With DFT (PBEsol), we obtain for cesium hexachloroiridate (Fm-3m) a density of states within about 0.2 eV of the Fermi level of 0.744 states/eV per atom, a spin polarisation near the Fermi level of -83.15 % and a largest spin moment on one atom of 0.597 μB. With DFT (PBE), we obtain for the (100) surface of PtNiAl2 (Pmn21) (8.3 Å film) a density of states within about 0.2 eV of the Fermi level of 0.449 states/eV per atom. With r2SCAN+rVV10, we obtain for a 2D form of 1T-platinum diselenide (P-3m1) (3 layers) (remark: doubtful) a density of states within about 0.2 eV of the Fermi level of 0.127 states/eV per atom. Calculations on a (001) surface slab of AuGa (about 9 Å thick, with Zn for the outermost Ga) with DFT-LDA (remark: doubtful) yield a density of states within about 0.2 eV of the Fermi level of 0.305 states/eV per atom. With r2SCAN meta-GGA, we obtain for the (010) surface of Ni2GeSi (Pmc21) (5.6 Å film) a density of states within about 0.2 eV of the Fermi level of 0.612 states/eV per atom. With WC, we obtain for the (110) surface of PtInGa (F-43m) (8.8 Å film) (remark: doubtful) a density of states within about 0.2 eV of the Fermi level of 0.423 states/eV per atom. Calculations on a (111) surface slab of AlCu3 (about 8 Å thick, with In for the outermost Al) with DFT (PBE) (remark: doubtful) yield a density of states within about 0.2 eV of the Fermi level of 0.391 states/eV per atom. Calculations on the (100) surface of Ti2SiGe (C2/m) (4.4 Å film) with DFT (PBEsol) yield a density of states within about 0.2 eV of the Fermi level of 0.524 states/eV per atom. Calculations on a (110) surface slab of iron rhodium (about 10 Å thick) with DFT (PBEsol) yield a density of states within about 0.2 eV of the Fermi level of 0.927 states/eV per atom, a spin polarisation near the Fermi level of -56.02 % and a largest spin moment on one atom of 3.191 μB. Calculations on Ni2H (R-3m) with DFT-LDA yield a density of states within about 0.2 eV of the Fermi level of 1.191 states/eV per atom, a mean Fermi velocity of 2.101 10⁵ m/s, a spin polarisation near the Fermi level of -36.65 % and a largest spin moment on one atom of 0.154 μB. Calculations on the (001) surface of MnP-type chromium monophosphide (11.8 Å film) with DFT (PBEsol) (remark: doubtful) yield a density of states within about 0.2 eV of the Fermi level of 1.010 states/eV per atom. Calculations on RbMnTe2 (I-4m2) with AM05 yield a density of states within about 0.2 eV of the Fermi level of 0.399 states/eV per atom, a mean Fermi velocity of 3.892 10⁵ m/s, a spin polarisation near the Fermi level of 100 % and a largest spin moment on one atom of 4.080 μB. With DFT (PBE), we obtain for WGeSi (P4/mmm) a density of states within about 0.2 eV of the Fermi level of 0.179 states/eV per atom. Calculations on the (101) surface of RuNiSi4 (P4/mmm) (9.5 Å film) with DFT (PBE) yield a density of states within about 0.2 eV of the Fermi level of 0.522 states/eV per atom. Calculations on the (100) surface of Hf2Zr2AuCu (C2/m) (22.5 Å film) with DFT (PBEsol) yield a density of states within about 0.2 eV of the Fermi level of 0.957 states/eV per atom. Calculations on the (010) surface of NbSn2 (Fddd) (7.4 Å film) with r2SCAN meta-GGA yield a density of states within about 0.2 eV of the Fermi level of 0.630 states/eV per atom.